Calculated properties

Si2N2O [Cmc21], B on Si's site next to interstitial H, in its lowest form at each charge by HSEsol (remark: not checked against measurements) → V$_{rel}$ (q = 0) -3.1 Å^3, biaxial strain coefficient of the formation energy, (001) plane, tensile strain positive, charge state q = 0 -30 meV/%, strain coefficient of the formation energy for uniaxial stress along [100], tension positive, charge state q = 0 -67 meV/%
atomic Cl adsorbed on amorphous HfO2 with 6.7 F per nm², adsorbate density 0.84 nm^-2 by ωB97M-V//r²SCAN+rVV10 (remark: not checked against measurements; one small patch, and a learned potential made the glass; the surface is metastable, as it has a lower form) → E$_{ads}$ (negative for stable adsorption) -0.92 eV, adsorption energy relative to ½ Cl$_2$ 0.33 eV
the reaction SiCl3OH* → SiCl3* + OH* on Si-terminated Mo5Si3(110) by harmonic transition-state theory on RPBE//rev-vdW-DF2 (remark: the saddle is mainly another motion than the bond's breaking) → base-10 logarithm of the per-site reverse rate constant in s⁻¹ at 300 °C and unit coverages 4.0, log10 γ at 300 °C, γ = reaction probability per gas-surface collision -14.3
H at the Σ11 (113)[1-10] symmetric tilt grain boundary in fcc Rh, 1.19 solute atoms per nm² by RPBE (remark: the same calculation in r2SCAN missed its lab check) → E$_{seg}$ at the most stable site (reference: most stable site in bulk Rh, negative = bound) -0.15 eV
180° (100) wall between ferroelectric domains of Pca21 orthorhombic ZrO$_2$, no reversal of the tetragonal pattern, polar layers displaced by half a cell, a strained +1.5% and b strained 0% in the plane normal to the polar axis by r²SCAN+rVV10 (remark: not checked against measurements) → σ$_{DW}$ 331.6 mJ/m², polarization change across the domain wall, O staying in its cation tetrahedron 101.4 μC/cm², expansion across the domain wall 20 pm
an adatom of Cs on free-standing monolayer 2H-WS2 by rev-vdW-DF2 (remark: a shallow level, mostly set by the cell's size; depends on the cell's size; such values missed their lab check) → trap level E$_t$ − E$_v$ (+1/0) 1.51 eV, trap depth E$_c$ − E$_t$ (+1/0) 0.36 eV, CTL (+1/0) w.r.t. vacuum -4.42 eV
Al_6 on α-cristobalite SiO$_2$(101) with 4.9 F/nm², minimum-energy configuration found, non-reacted with the surface by PBEsol (remark: the same calculation in r2SCAN+rVV10 missed its lab check; rests on an intact structure that is metastable against reacting with the surface) → energy gain per atom on clustering of isolated adatoms (positive if clustering is favourable) 2.07 eV, ΔE for detaching one adatom to infinite separation on the surface 3.31 eV, E/atom above the bulk metal 1.58 eV, per-atom atomisation energy of the adsorbed cluster into gas-phase atoms, leaving the clean slab 2.23 eV, energy to split into supported clusters of 4 and 2 atoms 4.43 eV, energy to split into supported clusters of 3 and 3 atoms 4.15 eV
B1 TiC, O$_\text{i}$ diffusion, path: the lowest for long-range travel by PBEsol (remark: not checked against measurements) → lowest principal value of the migration dipole tensor, P$_{saddle}$ − ⟨P$_{ground}$⟩ with the ground state averaged over its orientations (positive when it dilates the lattice) -0.3 eV, second-largest eigenvalue of the migration dipole tensor P$_{sad}$ − ⟨P$_{gs}$⟩, ground state averaged over its orientations, positive sign for dilation 5.7 eV, maximum eigenvalue of the elastic dipole difference P$_{saddle}$ − ⟨P$_{gs}$⟩, with ⟨ ⟩ the average over orientations (positive = expansive) 5.7 eV
HfO$_2$:Mg (Pca2₁, 3.12% cation-site substitution, 1.56% of O sites vacant for charge balance), (111) layer biaxially strained by +1%, one Hf$_{31}$MgO$_{63}$ quasirandom cell, no configurational averaging by r²SCAN+rVV10 → effective coordination number of Mg 5.5, d$_{mean}$(Mg), bond length 2.115 angstrom, effective coordination number of Hf 6.7, d$_{mean}$(Hf), bond length 2.134 angstrom, effective coordination number of O 3.4, d$_{mean}$(O), bond length 2.133 angstrom
perovskite SrTiO$_3$:In,F (1 In_Ti + 1 F_O per 4 f.u.), lowest-energy config. found, stress = 0, SG P1, pseudocubic a ≤ b ≤ c by LDA (remark: not checked against measurements; the cell is polar, so this may be a frozen ferroelectric's response; omits the quantum motion that keeps real SrTiO3 non-polar; includes local shifts around the defects) → ionic dipole moment per unit volume from formal charges 6.3 μC/cm²
(100)-(2×1) Si$_{0.5}$Ge$_{0.5}$ with one H on each dimer atom, etch step (*Si)2(*SiH)GeF + HF(g) + H2O(g) → (*Si)(*SiH)GeF2 + *SiH + H2O(g) (HF breaking the Ge-Si back bond, with H2O as the proton's relay), Ge site with initial d(Ge–F) = 1.76 Å and d(Ge–Si) = 2.40, 2.41, 2.45 Å, 1.22 nm² supercell by r²SCAN+rVV10 (remark: one random arrangement of the alloy; other bonds change too) → new Ge–F bond length in the product 1.74 angstrom, new Si–H bond length in the product 1.49 angstrom
pristine Cu(111), RuO4 adsorbed on a full inhibitor layer of ethanethiol (bound by EtSH → C2H5S* + ½ H2; 6.1 per nm²), less one molecule per cell,, simulation cell cross-section 1.48 nm² by transition-state theory on rev-vdW-DF2//r²SCAN+rVV10 (remark: not checked against measurements; the inhibitors move aside, over an unknown barrier; with estimated vibrations) → Arrhenius activation energy E$_a$,des for desorption of the intact molecule, T = 250 °C 2.24 eV, log10 of the rate coefficient for molecular desorption in s⁻¹ at 150 °C -9.7, log10 of the rate coefficient for molecular desorption in s⁻¹ at 250 °C -4.5, log10 of the rate coefficient for molecular desorption in s⁻¹ at 350 °C -1.1
atomic H adsorbed on fluorinated MgO(111), with 13.1 bridging F per nm², adsorbate density 1.09 nm^-2 by r²SCAN+rVV10 (remark: not checked against measurements) → E$_{ads}$ (negative for stable adsorption) -0.05 eV, adsorption energy relative to ½ H$_2$ 2.29 eV
fluorine incorporated in place of oxygen in an amorphous In-Ga-O network (In-to-Ga ratio of 3 to 1), O site with Ga–O = 1.95 Å and In–O = 2.14, 2.26, 2.45 Å before defect formation, E$_F$ = E$_{CBM}$, chemical potentials from ½F$_2$ and ½O$_2$ by r2SCAN (remark: a learned potential made the glass; not checked against measurements; one site in one model) → energy of formation for charge state +1 -1.31 eV
silicon (100) surface in the 2×1 reconstruction with one hydrogen atom bonded to each dimer atom, C atom (in CO2; bonded to 2 O, and to Si of the surface) of reacted CO2 (inserted into a surface Si-Si bond), 0.85 nm⁻² coverage by PBEsol ΔSCF on r²SCAN+rVV10 geometries (remark: not checked against measurements; other products may be lower; less sure, as electrons probably drifted into a level that the hole pulls down) → C 1s chemical shift referenced to the carbon atom bonded to 2 O in the free CO$_2$ molecule -5.35 eV
N on O's site in amorphous In-Ga-Zn oxide (In:Ga:Zn = 5:1:3), at an O site originally bonded to Zn at 1.91 Å, Zn at 1.99 Å, In at 2.25 Å, Fermi level at the conduction band minimum, against ½N2 and ½O2 by HISS (remark: a learned potential made the glass; not checked against measurements, and a related check on crystals missed; one site in one model) → energy of formation for charge state +1 5.12 eV, energy of formation for charge state -1 3.89 eV
Ge-I, substitutional ruthenium atom by HSE06 (remark: an unsure finite-size correction; unreliable, as a larger cell changes the relaxation energy greatly; this method missed its lab check on levels) → average phonon energy for hole capture in charge state -1 22 meV
glassy Hf$_2$Si$_2$O$_5$N$_2$, reaction Hf-N + H2O → Hf-OH + H-N of one molecule with one Hf-N bond, one representative reaction site, 2.12 Å bond, target Hf linked to 3 O and 2 N, leaving-group N linked to 1 Si and 2 Hf at 99° and 135° to that bond by r²SCAN+rVV10 (remark: not checked against measurements; a learned potential made the glass; the search is unsure in glasses with a metal) → pre-reactive complex energy relative to the separated reactants (free molecule and empty glass) 0.20 eV
cubic AlAs, substitutional tin on the arsenic site by DD-RSH-CAM (remark: this method missed its lab check on levels) → emission bandwidth at 300 K for electron capture by a center of charge 0 0.34 eV
hydroxylated α-Al2O3(0001), with 15.3 bridging OH per nm², reaction O-H* + AlEt3 → O-AlEt2* + C2H6 (first ligand exchange), 1.37 nm² cell by ωB97M-V//r²SCAN+rVV10 (remark: r2SCAN+rVV10 missed its lab check on barriers; a higher saddle may lie on the way) → surface reaction barrier from the adsorbed reactant, E$_{act}$ 0.79 eV, relative energy of the transition state (zero = separated reactants) -1.06 eV, E$_a$,rev (from adsorbed products) 1.63 eV
ζ-Nb$_2$O$_5$, interstitial lithium atom by HSE06 (remark: a lower state may be missing; a further charge may be stable; this method missed its lab check) → highest stable charge q 1 e, lowest stable charge state 0.00 e
C-doped puckered SnSe monolayer, C on the Se sublattice, free-standing by rev-vdW-DF2 (remark: its spin or shape changed in this method; not checked against measurements) → formation energy when neutral (from graphite and solid Se) 4.47 eV
amorphous indium gallium zinc oxide with an atomic ratio of In:Ga:Zn = 1:3:6, 21 Ga atoms, defect-free, melt-quenched sample 2 by LAK on r²SCAN geometries (remark: such values missed their lab check; a learned potential made the glass) → overall mean magnitude of the ⁷¹Ga NMR quadrupolar coupling C_Q 18.1 MHz, mean gallium-71 quadrupolar coupling magnitude C_Q for the 16 atoms with 4 oxygen nearest neighbours 17.8 MHz, mean gallium-71 quadrupolar coupling magnitude C_Q for the 5 atoms with 5 oxygen nearest neighbours 19.2 MHz
gas-phase reaction Al(N(CH3)2)2(iPr-amd) → AlH(N(CH3)2)(iPr-amd) + CH3NCH2, iPr-amd: N,N'-diisopropylacetamidinate by transition-state theory on CCSD(T)//PBE0-D3(BJ) with Lindemann falloff (remark: the same calculation in ωB97M-V missed its lab check on main-group rates) → common logarithm of the gas-phase rate coefficient in s⁻¹ at 300 °C, N$_2$ pressure 100 Pa -7.5
Gd–Ge co-doped polar o-phase ZrO$_2$ (Pca2_1) with Gd on 6.25% and Ge on 3.12% of cation sites, compensated by vacancies on 1.56% of O sites, 0 GPa, Zr$_{29}$Gd$_2$GeO$_{63}$ quasirandom supercell, single configuration, single domain, 1-axis on the long axis, 3-axis on the polarization vector as defined from cubic fluorite by PBEsol (remark: not checked against measurements) → elastic modulus C11 308 GPa, elastic modulus C22 364 GPa, elastic modulus C33 362 GPa, elastic modulus C23 125 GPa, elastic modulus C13 106 GPa, elastic modulus C12 131 GPa
reaction Ni(EtCp)2* → Ni(EtCp)* + (EtCp)* on Si-terminated NiSi2(111) by harmonic transition-state theory on rev-vdW-DF2 (remark: this method missed its lab check on barriers; the path may rise further; only an estimate, as no saddle converged) → log10 of the forward rate constant in s⁻¹ at 200 °C 5.4, log10 of the forward rate constant in s⁻¹ at 300 °C 6.8, log10 of the forward rate constant in s⁻¹ at 400 °C 7.8, base-10 logarithm of the per-site reverse rate constant in s⁻¹ at 300 °C and unit coverages -10.1, log10 γ at 300 °C, γ = reaction probability per gas-surface collision -0.5
O vacancy with 2 added H atoms near the amorphous Al$_2$O$_3$/amorphous InGa$_3$Zn$_2$O$_8$ interface, within non-crystalline Al$_2$O$_3$, 1.2 Å from interface no. 1 by HSE06 (remark: one site in one model) → integrated spin density in charge state +2 0.00 μB
gaseous Ti(OEt), name: ethoxotitanium by binary-encounter-Bethe (BEB) theory on Hartree-Fock orbitals with an ωB97M-V threshold (remark: not checked against measurements; Hartree-Fock's electronic state may differ from DFT's; a ground state's spin is unsure) → maximum total EI cross section 11.4 Å², E(σ$_{max}$) for electron-impact ionization 72 eV
non-crystalline In-Zn oxide of metal composition In:Zn = 1:3, Zn atom (neighbours O at 1.97, 1.99, 2.00 and 2.05 Å; nearest metal Zn at 2.96 Å; 3.71 Å from the defect) at an O vacancy (charge +2; the missing O was bonded to 3 In and 1 Zn; nearest metals Zn at 1.7 Å, In at 2.6 Å, In at 2.7 Å, In at 2.8 Å and Zn at 3.2 Å) by HSE06 on r²SCAN geometries (remark: such values missed their lab check; a learned potential made the glass; includes a lasting rearrangement of the glass) → ⁶⁷Zn quadrupolar coupling constant C_Q -18.9 MHz, η$_Q$ 0.72
amorphous indium gallium zinc oxide with an atomic ratio of In:Ga:Zn = 2:1:1, O atom (bonded to 2 In and 1 Zn at 1.96 to 2.07 Å), defect-free, melt-quenched sample 2 by HSE06 on r²SCAN geometries (remark: such values missed their lab check; a learned potential made the glass) → ¹⁷O QCC (C_Q) 5.36 MHz
gaseous V(OH)4⁺, singlet, cation of: tetrahydroxovanadium by ωB97X-D3(BJ) → net Hirshfeld charge on the V atom 0.82 e, Hirshfeld (stockholder) charge on each hydroxo group 0.04 e
BaCuSb [P6$_3$/mmc], structure optimized with r2SCAN by r2SCAN (remark: without dispersion, so weakly bound layers or chains may lie too far apart; its Fermi surface is small, so slight doping could change this greatly; it has a gap, or nearly one, in some functional, so may be no metal) → specific Sharvin conductance, (0001) plane 0.0131 ×10¹⁵ S/m², specific Sharvin conductance, (10$\bar{1}$0) plane 0.0223 ×10¹⁵ S/m², specific Sharvin conductance, (11$\bar{2}$0) plane 0.0223 ×10¹⁵ S/m², specific Sharvin conductance, (10$\bar{1}$1) plane 0.0213 ×10¹⁵ S/m²